{"formula": "hexagonal Cs2Se2", "sg": "P-62m, hexagonal", "xc": "r2SCAN+rVV10", "cell volume per atom [Å³/atom]": 43.1}